First-principles data

Formula	Space group	System	Theory	Calculated VBM–CBM gap [eV]
SnBa4Te3S12	Pm	-	DFT-r2SCAN	1.25
TiHfGe	I4/mmm	(001) surface, 7.4-Å-thick slab	DFT-HSE06	0.00